S_Al substitutional defect at the Σ7 (321)[-111] symmetric tilt GB in RuAl (CsCl type), substituting for Al 2.9 Å from the boundary plane, one solute atom per 1.00 nm² by r2SCAN (remark: not checked against measurements) → segregation energy from a substitutional site in bulk RuAl (negative if bound) -0.21 eV